r2SCAN+rVV10 and r2SCAN gives AlGa₂AsSe₃ in No. 8 a maximum thickness-shear electromechanical coupling coefficient k² of 0.7 %, a max. e31,f (clamped film) of 0.12 C/m² and a largest energy harvesting figure of merit e31,f²/ε of 0.15 GPa.
r2SCAN gives MgBaO₂ in No. 63 (calculated at 600 K) an a-axis phonon thermal conductivity κph of 3.9 W/mK, a lattice contribution to the b-axis thermal conductivity of 2.5 W/mK and a lattice thermal conductivity along [001] of 3.3 W/mK.